First-principles data

At the r²SCAN+rVV10 level, Ga2La2Te (R-3m) shows a magnetization M of 0.0 μB/atom.
According to r2SCAN meta-GGA, Ag2HgSiS4 (I-42m) has a formation energy per atom of -0.4 eV/atom.
At the r2SCAN meta-GGA level, ZrRbAsSe (R3m) shows a shear modulus of elasticity of 30 GPa and a tensile modulus of 74 GPa.
At the the study of a defect in HSE06 (with r²SCAN+rVV10's lattice and size correction) level, a Ge-on-Al substitution (GeAl) in Al2OTe2 (P-3m1) shows a germanium donor binding energy below the conduction band edge with the HSE06 hybrid functional of 1.52 eV, a defect acceptor ionization energy EA − EV calculated with HSE06 of 2.12 eV and a HSE06 depth of the defect's deepest level from the nearer band edge of 1.52 eV.